Computed values

Within r2SCAN+D3(BJ)-ATM+SOC, Ga₄V₂Hf (I4/mmm) (remark: doubtful: it includes the strain energy of another functional's geometry) is found to have an enthalpy of formation of -0.43 eV/atom.
Ta5W (P4/mmm) was studied in PET-OMat-S (machine-learned potential), where its enthalpy of formation equals -0.03 eV/atom.
Within HSE06, the GaB₂P₂Sb(112̄0) surface (P3m1) (7.2 Å thick film) is found to have an E_vac − E_VBM of 5.28 eV.
Within MACE-MPA-0 (machine-learned potential), Pt₃Zn₅V (Imm2) is found to have an enthalpy of formation of -0.40 eV/atom.
AlAg₃ (C2/c) was studied in PBEsol, where its enthalpy of formation equals -0.09 eV/atom.
Within B3LYP, a F-for-O substitution (site 1 of 3) in MnMg₃O₄ (Pmmm) (1 of 16 replaced) (remark: doubtful) is found to have a net spin magnetic moment per cell of 0.249 μB and a largest on-site spin moment of 4.477 μB.
Within r2SCAN+rVV10, RhCo₃Te₄Br₄ (R3m) is found to have an electron band mass of 0.79 m_0.
Within MACE-MPA-0 (machine-learned potential), the SnNiNb(110) surface (F4̄3m) (8.4 Å thick film) is found to have a surface formation energy of 1.65 J/m^2.
Within r2SCAN, ordered Mg₀.₄Zn₀.₆S₀.₂Te₀.₈ (R3m) is found to have an electron band mass of 0.16 m_0.
Within HSE06, a neutral C-site vacancy (site 2 of 3) in VHf₄C₅ (R3̄m) (30-atom simulation cell, with respect to the elemental phases) (remark: doubtful: it includes the strain energy of another functional's geometry) is found to have a formation enthalpy of -0.60 eV.
Within r2SCAN, neutral Se on the S site (site 3 of 3) in Pt₄TiS₃Se₇ (P3m1) (45-atom simulation cell, with respect to the elemental phases) (remark: doubtful: it includes the strain energy of another functional's geometry) is found to have a formation enthalpy of 0.00 eV.
Within PBEsol, Zn₂ZrSc (Cmcm) (remark: without LO-TO splitting) is found to have a top zone-centre optical mode of 268 1/cm.